DFT results

r²SCAN run on AuC2GaMn4 (P-6m2, #187) finished: ⟨V_Bader⟩(Mn) = 9.7 Å^3, ⟨V_Bader⟩(Au) = 19.8 Å^3, ⟨V_Bader⟩(Ga) = 16.6 Å^3, ⟨V_Bader⟩(C) = 9.7 Å^3
r²SCAN run on La2PdCu4Ga3 (P-4m2) finished: electronic density of states at the Fermi level N(E_F) = 0.59 per eV per atom
r²SCAN run on O12PaY6 (R-3, #148) finished: DOS(E_F) (with SOC) = 0.52 per eV per atom
r²SCAN run on Y6Se2S3 (R-3m) finished: calculated E_gap = 0.00 eV